Computed values

formula  space group  system  theory  remark  result
BaSSe  Cmcm, No. 63  -  PET-OMAD-S+D3(BJ) (machine-learned potential)  without LO-TO splitting  top zone-centre optical mode 357 1/cm
AlZr2  I4/mcm, No. 140  fixed Zr2Si cell  r2SCAN+SOC  -  electronic density of states near the Fermi level (within about 0.2 eV) 0.927 states/eV per atom
GeMg6O8  Fm-3m, No. 225  -  G0W0+BSE  -  589 nm refractive index with excitonic contributions included 1.742
Ca3AgMg2  P4/mmm  -  DFT (r2SCAN)  -  ρ_0 × λ (∥ c) 12.35 10⁻¹⁶ Ω m²